DFT results

Calculations on one Xe atom in vitreous SiO2 with r2SCAN on r2SCAN+rVV10 geometries (remark: not checked against measurements; a learned potential made the glass) yield a 5-cell median of the bottleneck energy on the easiest permeation path through the glass, relative to the permeant in vacuum of 2.82 eV and a median diffusion barrier over 5 cells (highest point on the lowest-barrier path through the glass, relative to the lowest-energy site) of 2.76 eV.